First-principles data

| Crystal | Symmetry | Theory | Result |
|---|---|---|---|
| Ra3Y2O5Cl2 | I4/mmm, tetragonal | r2SCAN with spin–orbit coupling | valence-band spin splitting 0.00 meV; VB spin-splitting coefficient α 0.00 eV Å; magnitude of the conduction-band spin splitting 0.00 meV; CB spin-splitting coefficient α 0.00 eV Å |
| MgTiO3 (magnesium titanium trioxide) | P-1, triclinic | r2SCAN with spin–orbit coupling | valence-band spin splitting 0.00 meV; VB spin-splitting coefficient α 0.00 eV Å; magnitude of the conduction-band spin splitting 0.00 meV; CB spin-splitting coefficient α 0.00 eV Å |
| CaZnO2 | P3121 | r2SCAN with spin–orbit coupling | valence-band spin splitting 15 meV; VB spin-splitting coefficient α 0.09 eV Å; magnitude of the conduction-band spin splitting 0.00 meV |
| SrTi4(PO4)6 | R-3 | r2SCAN with spin–orbit coupling | valence-band spin splitting 0.00 meV; VB spin-splitting coefficient α 0.00 eV Å; magnitude of the conduction-band spin splitting 0.00 meV; CB spin-splitting coefficient α 0.00 eV Å |
| Ag3AsS4 | I-42m | r2SCAN with spin–orbit coupling | valence-band spin splitting 55 meV; magnitude of the conduction-band spin splitting 0.00 meV |
| ScInS2 | R-3m, rhombohedral | r2SCAN with spin–orbit coupling | valence-band spin splitting 0.00 meV; VB spin-splitting coefficient α 0.00 eV Å; magnitude of the conduction-band spin splitting 0.00 meV; CB spin-splitting coefficient α 0.00 eV Å |
| (NH4)4Rh(NO3)Cl6 | R32, rhombohedral | r2SCAN with spin–orbit coupling | valence-band spin splitting 14 meV; VB spin-splitting coefficient α 0.07 eV Å; magnitude of the conduction-band spin splitting 0.00 meV |
| BaYAlS4 | P21/m, monoclinic | r2SCAN with spin–orbit coupling | valence-band spin splitting 0.00 meV; VB spin-splitting coefficient α 0.00 eV Å; magnitude of the conduction-band spin splitting 0.00 meV; CB spin-splitting coefficient α 0.00 eV Å |
| Na2Sr3PbO6 | C2/m | r2SCAN with spin–orbit coupling | valence-band spin splitting 0.00 meV; VB spin-splitting coefficient α 0.00 eV Å; magnitude of the conduction-band spin splitting 0.00 meV; CB spin-splitting coefficient α 0.00 eV Å |
| Rb2NaSnOF5 | I4mm, tetragonal | r2SCAN with spin–orbit coupling | valence-band spin splitting 0.00 meV; magnitude of the conduction-band spin splitting 0.00 meV |
| K2CaMgAs2 | P-4m2, tetragonal | r2SCAN with spin–orbit coupling | valence-band spin splitting 0.00 meV; magnitude of the conduction-band spin splitting 0.00 meV |
| C14H4Cl2N2O6 | P21/c, monoclinic | r2SCAN with spin–orbit coupling | valence-band spin splitting 0.00 meV; VB spin-splitting coefficient α 0.00 eV Å; magnitude of the conduction-band spin splitting 0.00 meV; CB spin-splitting coefficient α 0.00 eV Å |
| K2Zn6O7 | P42/mnm, tetragonal | r2SCAN with spin–orbit coupling | valence-band spin splitting 0.00 meV; VB spin-splitting coefficient α 0.00 eV Å; magnitude of the conduction-band spin splitting 0.00 meV; CB spin-splitting coefficient α 0.00 eV Å |
| Li2Ag2TiS4 | I-42m | r2SCAN with spin–orbit coupling | valence-band spin splitting 0.00 meV; VB spin-splitting coefficient α 0.07 eV Å; magnitude of the conduction-band spin splitting 0.00 meV |
| Bi2N2Se3 | P-1, triclinic | r2SCAN with spin–orbit coupling | valence-band spin splitting 0.00 meV; VB spin-splitting coefficient α 0.00 eV Å; magnitude of the conduction-band spin splitting 0.00 meV; CB spin-splitting coefficient α 0.00 eV Å |
| Sr6HfO8 | Fm-3m | r2SCAN with spin–orbit coupling | valence-band spin splitting 0.00 meV; VB spin-splitting coefficient α 0.00 eV Å; magnitude of the conduction-band spin splitting 0.00 meV; CB spin-splitting coefficient α 0.00 eV Å |